Computed values

InSb2S4Cl (C2/m), holes in the valence band
functional: HSE06 + SOC
maximum power factor divided by relaxation time at 300 K: 8.2 ×10¹⁰ W/(m K² s)
maximum power factor divided by relaxation time at 600 K: 21 ×10¹⁰ W/(m K² s)
maximum power factor divided by relaxation time at 900 K: 33 ×10¹⁰ W/(m K² s)

GeSb2Te4 (R3m), holes in the valence band
functional: HSE06 + SOC
highest power factor normalised by the relaxation time at 600 K with a Seebeck coefficient of magnitude no less than 100 microvolts per K: 12 ×10¹⁰ W/(m K² s)
highest power factor normalised by the relaxation time at 900 K with a Seebeck coefficient of magnitude no less than 100 microvolts per K: 22 ×10¹⁰ W/(m K² s)

Cd(C2H6OS)2(SCN)2 (P-1), n-type carriers
functional: r2SCAN + SOC
maximum power factor divided by relaxation time at 300 K: 10 ×10¹⁰ W/(m K² s)
maximum power factor divided by relaxation time at 600 K: 16 ×10¹⁰ W/(m K² s)
maximum power factor divided by relaxation time at 900 K: 19 ×10¹⁰ W/(m K² s)

Bi3InTa4O16 (P1), holes in the valence band
functional: HSE06 + SOC
maximum power factor divided by relaxation time at 300 K: 8.1 ×10¹⁰ W/(m K² s)
maximum power factor divided by relaxation time at 600 K: 9.9 ×10¹⁰ W/(m K² s)
maximum power factor divided by relaxation time at 900 K: 8.8 ×10¹⁰ W/(m K² s)

RbAu(SO4)2 (P-1), n-type carriers
functional: r2SCAN + SOC
remark: The electrons are so heavy that they may hop rather than move in bands, which the calculation assumes
maximum power factor divided by relaxation time at 300 K: 4.6 ×10¹⁰ W/(m K² s)
maximum power factor divided by relaxation time at 600 K: 3.1 ×10¹⁰ W/(m K² s)
maximum power factor divided by relaxation time at 900 K: 2.2 ×10¹⁰ W/(m K² s)

CaZr4O9 (C2/m), n-type carriers
functional: r2SCAN + SOC
maximum power factor divided by relaxation time at 300 K: 4.5 ×10¹⁰ W/(m K² s)
maximum power factor divided by relaxation time at 600 K: 9.2 ×10¹⁰ W/(m K² s)
maximum power factor divided by relaxation time at 900 K: 13 ×10¹⁰ W/(m K² s)

CuP3O8 (C2/m), n-type carriers
functional: HSE06 + SOC
maximum power factor divided by relaxation time at 300 K: 6.3 ×10¹⁰ W/(m K² s)
maximum power factor divided by relaxation time at 600 K: 18 ×10¹⁰ W/(m K² s)
maximum power factor divided by relaxation time at 900 K: 31 ×10¹⁰ W/(m K² s)

BiInSe3 (R3m), electrons
functional: r2SCAN + SOC
remark: The undoped crystal's own electrons and holes change the coefficient by 10 μV/K or more up to 10¹⁸ per cm³ at 600 K and up to 10¹⁹ at 900 K, and the second set's often at heavier doping and lower temperature too. Those values hang on the gap, and on giving electrons and holes the same relaxation time. r2SCAN usually makes a gap too narrow. HSE06 gives these bands a gap of 0.64 eV
highest power factor normalised by the relaxation time at 300 K with a Seebeck coefficient of magnitude no less than 100 microvolts per K: 2.0 ×10¹⁰ W/(m K² s)
highest power factor normalised by the relaxation time at 600 K with a Seebeck coefficient of magnitude no less than 100 microvolts per K: 22 ×10¹⁰ W/(m K² s)